First-principles data

## Sc6Ta3C6S2Br (P6_3/mmc), nonmagnetic calculation
r²SCAN results
formation enthalpy: -1.23 eV/atom

## TiGe2 (titanium digermanide) (Cmcm)
r²SCAN results
formation enthalpy: -0.40 eV/atom